HSE gives the vacancy-B pair (V_Al–B_Al) in wurtzite AlN (charge -1, spin 1, about C1 symmetry, nucleus: Al with 4 N at 1.87 to 1.93 Å, 4.55 Å from the atom with the most spin) (remark: the isotropic part lacks core polarization) an isotropic ²⁷Al hyperfine coupling a of -13.7 MHz and an axial ²⁷Al hyperfine coupling b (A∥ = a + 2b) of 0.44 MHz.